{"formula": "amorphous In-Ga-O with In:Ga = 1:5", "case": "Ga atom (bonded to 5 O; 2.98 Å from the defect) at an O vacancy (charge +2; the missing O was bonded to 3 Ga; nearest metals Ga at 2.0 Å, Ga at 2.0 Å, Ga at 2.3 Å, Ga at 2.8 Å and Ga at 3.0 Å)", "xc": "HSE06 on r²SCAN geometries", "remark": "such values missed their lab check; a learned potential made the glass", "quadrupole interaction constant C_Q of the ⁷¹Ga nucleus [MHz]": -13.5}
{"formula": "amorphous Ga-Zn-O with Ga:Zn = 5:1", "case": "Ga atom (bonded to 4 O; 2.52 Å from the defect) at an O vacancy holding two H (charge 0; as two H on metals; the missing O was bonded to 3 Ga; nearest metals Ga at 1.7 Å, Ga at 1.9 Å, Ga at 2.3 Å, Ga at 3.3 Å and Ga at 3.4 Å)", "xc": "HSE06 on r²SCAN geometries", "remark": "such values missed their lab check; a learned potential made the glass", "quadrupole interaction constant C_Q of the ⁷¹Ga nucleus [MHz]": -12.5}
{"formula": "amorphous Ga2O3", "case": "Ga atom (bonded to 5 O; to 4 O without the defect; 2.49 Å from the defect) at interstitial H (charge +1; as a hydroxyl; nearest metals Ga at 2.3 Å, Ga at 2.3 Å, Ga at 2.5 Å, Ga at 2.5 Å and Ga at 3.1 Å)", "xc": "LAK on r²SCAN geometries", "remark": "such values missed their lab check; a learned potential made the glass", "quadrupole interaction constant C_Q of the ⁷¹Ga nucleus [MHz]": 6.8}
{"formula": "amorphous In-Ga-Zn oxide (In:Ga:Zn = 1:4:1)", "case": "Ga atom (bonded to 4 O at 1.82 to 1.88 Å) (the 3rd highest in coupling of 3 such), defect-free, quenched sample 6", "xc": "HSE06 on r²SCAN geometries", "remark": "such values missed their lab check; a learned potential made the glass", "quadrupole interaction constant C_Q of the ⁷¹Ga nucleus [MHz]": -13.3}
{"formula": "amorphous Ga-Zn-O with Ga:Zn = 2:1", "case": "Ga atom (bonded to 4 O; 2.91 Å from the defect) at interstitial H (charge -1; as a hydroxyl; nearest metals Ga at 2.3 Å, Zn at 2.5 Å, Ga at 2.7 Å, Zn at 2.8 Å and Ga at 2.9 Å)", "xc": "LAK on r²SCAN geometries", "remark": "such values missed their lab check; a learned potential made the glass; metals trap two of the electrons", "quadrupole interaction constant C_Q of the ⁷¹Ga nucleus [MHz]": -10.5}